Q: What does harmonic transition-state theory on RPBE//rev-vdW-DF2 give for the reaction Ru(CH2C(CH)CH2)(C6H6)* → Ru(C6H6)* + CH2C(CH)CH2* on Ru(0001)?
A: The log10(kf/s⁻¹) at 200 °C is 10.0, the log10(kf/s⁻¹) at 300 °C is 10.5, the log10(kf/s⁻¹) at 400 °C is 10.9 and the log10 of the reverse reaction rate per site in s⁻¹ at unit coverages and 300 °C is 8.6.

Task: estimate the harmonic transition-state theory on optB88-vdW//rev-vdW-DF2 result for the reaction MoO2Br* → MoO2* + Br* on Mo/N-terminated β-Mo2N(001) (remark: the same calculation in rev-vdW-DF2 missed its lab check on barriers; the barrier may be too low, as DFT didn't follow the whole path).
Answer: log10(kf/s⁻¹) at 200 °C 6.6, log10(kf/s⁻¹) at 300 °C 7.6, log10(kf/s⁻¹) at 400 °C 8.4 and log10 of the reverse reaction rate per site in s⁻¹ at unit coverages and 300 °C 2.3

Q: What does harmonic transition-state theory on optB88-vdW//rev-vdW-DF2 give for the dissociation of adsorbed Al(N(CH3)2) into Al* and N(CH3)2* on W(110) (remark: the same calculation in rev-vdW-DF2 missed its lab check on barriers)?
A: The log10(kf/s⁻¹) at 200 °C is 7.3, the log10(kf/s⁻¹) at 300 °C is 8.3, the log10(kf/s⁻¹) at 400 °C is 9.0 and the log10 of the reverse reaction rate per site in s⁻¹ at unit coverages and 300 °C is 7.4.

Task: estimate the harmonic transition-state theory on rev-vdW-DF2 result for the reaction BI* + H* → HI* + B* on Mo(321) (remark: this method missed its lab check on barriers; only an estimate, as no saddle converged).
Answer: lg(kf/s⁻¹) at 200 °C, site-normalised, unit coverages 3.3, lg(kf/s⁻¹) at 300 °C, site-normalised, unit coverages 5.2 and lg(kf/s⁻¹) at 400 °C, site-normalised, unit coverages 6.5

Task: estimate the harmonic transition-state theory on RPBE//rev-vdW-DF2 result for conversion of the ring species cyclo[CH(O)CHCHCHCH]* to cyclo[CCHCH(O)CHCH]* with release of H* onto Ir(211).
Answer: log10(kf/s⁻¹) at 200 °C 3.2, log10(kf/s⁻¹) at 300 °C 4.9, log10(kf/s⁻¹) at 400 °C 6.2 and log10 of the reverse reaction rate per site in s⁻¹ at unit coverages and 300 °C 8.1

Task: estimate the harmonic transition-state theory on rev-vdW-DF2 result for *CH3N(CH3)CHCN(CH3)CH3 → *CH3N(CH2)CHCN(CH3)CH3 + *H over Co(0001) (remark: this method missed its lab check on barriers).
Answer: log10(kf/s⁻¹) at 200 °C 5.2, log10(kf/s⁻¹) at 300 °C 6.6, log10(kf/s⁻¹) at 400 °C 7.6 and log10 of the reverse reaction rate per site in s⁻¹ at unit coverages and 300 °C 4.0

Q: What does harmonic transition-state theory on optB88-vdW//rev-vdW-DF2 give for the reaction CH3C(CH2)OH* → CH3C(CH)OH* + H* on Ni/Si-terminated NiSi(111) (remark: the same calculation in rev-vdW-DF2 missed its lab check on barriers)?
A: The log10(kf/s⁻¹) at 200 °C is 0.7, the log10(kf/s⁻¹) at 300 °C is 3.2, the log10(kf/s⁻¹) at 400 °C is 5.0, the log10 of the reverse reaction rate per site in s⁻¹ at unit coverages and 300 °C is 2.1 and the log10 of the reactive uptake coefficient per gas-surface collision at T = 300 °C is -0.6.

Q: What does harmonic transition-state theory on r²SCAN+rVV10//rev-vdW-DF2 give for the decomposition of adsorbed BOC(CH3)(CHC(CH3)(O)) to adsorbed acetylacetonate and adsorbed atomic boron on the (111) surface of rhodium (acac: acetylacetonate) (remark: the same calculation in rev-vdW-DF2 missed its lab check on barriers; a much lower path may exist; the slab's lower magnetic state isn't used)?
A: The log10(kf/s⁻¹) at 200 °C is -3.5, the log10(kf/s⁻¹) at 300 °C is -0.7, the log10(kf/s⁻¹) at 400 °C is 1.3 and the log10 of the reverse reaction rate per site in s⁻¹ at unit coverages and 300 °C is 7.3.

Q: What does harmonic transition-state theory on rev-vdW-DF2 give for the reaction TiCpCl2* + AlH(CH3)2Cl* → Ti(CH3)CpCl2* + AlH(CH3)Cl* on Al-terminated γ-TiAl(110) (remark: this method missed its lab check on barriers; a bond is so stretched that an adsorbate may be little more than its pieces; the barrier may be far too high, as the path may not begin at the reactant's lowest pose; only an estimate, as no saddle converged; further bonds break past the saddle)?
A: The lg(kf/s⁻¹) at 200 °C, site-normalised, unit coverages is -1.2, the lg(kf/s⁻¹) at 300 °C, site-normalised, unit coverages is 1.1 and the lg(kf/s⁻¹) at 400 °C, site-normalised, unit coverages is 2.7.

Q: What does harmonic transition-state theory on r²SCAN+rVV10//rev-vdW-DF2 give for CH3NH(a) → CH2NH(a) + H(a) on the Si-terminated (112) face of the tetragonal polymorph of MoSi2 (remark: the same calculation in rev-vdW-DF2 missed its lab check on barriers)?
A: The log10(kf/s⁻¹) at 200 °C is -0.7, the log10(kf/s⁻¹) at 300 °C is 1.4, the log10(kf/s⁻¹) at 400 °C is 3.0 and the log10 of the reverse reaction rate per site in s⁻¹ at unit coverages and 300 °C is 3.9.

Task: estimate the harmonic transition-state theory on rev-vdW-DF2 result for the reaction (Cp)* → CHCHCHCHCH* on Al-terminated θ-CuAl2(001) (remark: this method missed its lab check on barriers).
Answer: log10(kf/s⁻¹) at 200 °C -2.7, log10(kf/s⁻¹) at 300 °C -0.2, log10(kf/s⁻¹) at 400 °C 1.7 and log10 kb(300 °C) in s⁻¹, backward reaction 1.1

Q: What does harmonic transition-state theory on r²SCAN+rVV10//rev-vdW-DF2 give for Ta(CH3CH(CH2)CH3)(CH3)3Cl* → Ta(CH3)3Cl* + CH3CH(CH2)CH3* on the Al-terminated Al3Ta(110) surface (remark: the same calculation in rev-vdW-DF2 missed its lab check on barriers)?
A: The log10(kf/s⁻¹) at 200 °C is 7.4, the log10(kf/s⁻¹) at 300 °C is 8.2, the log10(kf/s⁻¹) at 400 °C is 8.9 and the log10 of the reverse reaction rate per site in s⁻¹ at unit coverages and 300 °C is -3.4.

Task: estimate the harmonic transition-state theory on RPBE//rev-vdW-DF2 result for Si2H6(ads) → SiH3SiH2(ads) + H(ads) on Si-terminated Mo3Si(110) (remark: an adsorbate has partly split; the barrier may be too low, as DFT didn't follow the whole path).
Answer: log10(kf/s⁻¹) at 200 °C 12.4, log10(kf/s⁻¹) at 300 °C 12.7, log10(kf/s⁻¹) at 400 °C 13.0 and log10 of the reverse reaction rate per site in s⁻¹ at unit coverages and 300 °C 10.3

Q: What does harmonic transition-state theory on RPBE//rev-vdW-DF2 give for the decomposition of chemisorbed or physisorbed SiHI2 to surface-bound SiHI and I on Co/Si-terminated CoSi(100)?
A: The log10(kf/s⁻¹) at 200 °C is 11.7, the log10(kf/s⁻¹) at 300 °C is 11.9 and the log10(kf/s⁻¹) at 400 °C is 12.0.

Q: What does harmonic transition-state theory on r²SCAN+rVV10//rev-vdW-DF2 give for the reaction Al(N(CH3)2)Cl* → AlCl* + N(CH3)2* on Al/Ni-terminated NiAl(110) (remark: the same calculation in rev-vdW-DF2 missed its lab check on barriers)?
A: The log10(kf/s⁻¹) at 200 °C is 1.6, the log10(kf/s⁻¹) at 300 °C is 3.6, the log10(kf/s⁻¹) at 400 °C is 5.1 and the log10 of the reverse reaction rate per site in s⁻¹ at unit coverages and 300 °C is 11.4.

Task: estimate the harmonic transition-state theory on RPBE//rev-vdW-DF2 result for the reaction cyclo[CH(SiH2)CHCHCHCH]* → (Cp)* + SiH2* on Si-terminated NbSi2(10-12).
Answer: log10(kf/s⁻¹) at 200 °C 5.3, log10(kf/s⁻¹) at 300 °C 6.9, log10(kf/s⁻¹) at 400 °C 8.0 and log10 of the reverse reaction rate per site in s⁻¹ at unit coverages and 300 °C 4.7